At the rev-vdW-DF2 level, the band of the antisymmetric Si-C stretch of CH3 bonded to Si (mixed with the rock of CH3 bonded to Si; skeletal bend at Si bonded to two C, N and O; one mode per cell) at the reacting site after the step O-H* + SiMe3(NEt2) → O-SiMe2(NEt2)* + CH4 on α-cristobalite SiO<sub>2</sub>(101) with a single-silanol density of 4.9 nm⁻² (1.6 nm² per periodic cell) (remark: the product may have lower forms) shows a mean length of the bonds involved in the stretch of 1.866 Å.